Calculated properties

r2SCAN+rVV10//rev-vdW-DF2 predicts that Al(CH3CH(CH2)CH3)3Br on Al-terminated Al3Ti(110) (remark: the same calculation in rev-vdW-DF2 missed its lab check) has a formation energy referenced to solid Al and gas-phase HBr, CH4 and H2 of 6.08 eV. a collision-limit estimate on PBE0-D3(BJ) predicts that the gas-phase reaction GaCl3(AsH3) → GaCl3 + AsH3 (remark: not checked against measurements) has an upper limit of log10 k∞ (k∞ in s⁻¹) at 200 °C of 10.8, an upper limit of log10 k∞ (k∞ in s⁻¹) at 300 °C of 11.9 and an upper limit of log10 k∞ (k∞ in s⁻¹) at 400 °C of 12.6. RPBE//r2SCAN+rVV10 predicts that the reaction Al(CH3)3(g) → Al(CH3)2* + CH3* (dissociative adsorption; Al(CH3)2 goes to the Ga rest atom and CH3 to the Ga adatom) at an adatom and the nearest rest atom (bare Ga and bare Ga) on GaN(0001)-(2×2)-Ga_ad, clean surface (1.05 nm² simulation cell) (remark: r2SCAN+rVV10 missed its lab check on barriers; a higher saddle may lie on the way; the saddle covers only a later part of the step) has a barrier height with respect to the start of the path of -0.06 eV, an E_TS − E(separated reactants) of -0.58 eV, a ΔE‡_rev of 0.26 eV and a ΔE‡_overall, largest rise from any state to a subsequent one of 0.00 eV. r²SCAN predicts that F on O's site in monoclinic HfO2 (P21/c) (charge -1, on the O site with 3 Hf at 2.04 to 2.14 Å) has a partial charge q from Bader analysis of one Hf atom 2.2 Å away from the defect center, the lower in signed value of 2 types there of 2.30 e, a Bader charge of one Hf atom 2.2 Å from the defect center (higher value of the 2 types at that distance) of 2.66 e, a Bader charge of one Hf atom 2.3 Å from the defect center of 2.63 e, an average Bader charge of 2 O atoms 2.5 Å from the defect center of -1.33 e, an average Bader charge of 2 O atoms 2.7 Å from the defect center of -1.30 e and an average Bader charge of 2 O atoms 2.8 Å from the defect center of -1.30 e.